First-principles data

| compound | symmetry | functional | colour CIELAB (L*) | colour CIELAB (a*) | colour CIELAB (b*) | colour CIELAB (C*) |
|---|---|---|---|---|---|---|
| Hf6WSb2 | P-62m | r²SCAN | 78 | 1 | 2 | 2 |
| Y9In3C2 | P-3m1 | r²SCAN | 73 | 6 | -2 | 6 |
| Ca2Ga | Pnma | r²SCAN | 80 | -2 | -2 | 3 |
| NbMnP | P-62m | r²SCAN | 79 | 1 | 3 | 3 |
| Sc3Rh2Al9 | Immm | r²SCAN | 78 | -1 | 3 | 3 |
| Mg7Zr | P-6m2 | r²SCAN | 84 | 3 | -1 | 4 |
| La3MgC4 | C2/m | r²SCAN | 72 | -2 | 3 | 4 |
| MgCuIn4 | I4/mcm | r²SCAN | 93 | 0.00 | 0.00 | 0.00 |
| ZrRh6Zn5 | Cmmm | r²SCAN | 76 | 0.00 | 1 | 1 |
| MgHfPt2Al2 | P-3m1 | r²SCAN | 76 | -1 | 5 | 5 |
| Sr2Au4GaSi3 | P-4m2 | r²SCAN | 78 | -1 | 3 | 3 |
| Nb3IrPt2 | P4/mmm | r²SCAN | 82 | -1 | 3 | 4 |
| Zr2TaRh3 | Immm | r²SCAN | 77 | 0.00 | 2 | 2 |
| BaCa2YPd | P4/mmm | r²SCAN | 79 | 0.00 | 0.00 | 0.00 |
| MgZrCoPt | F-43m | r²SCAN | 77 | -3 | 3 | 4 |
| NbNiB | Cmcm | r²SCAN | 79 | 0.00 | 2 | 2 |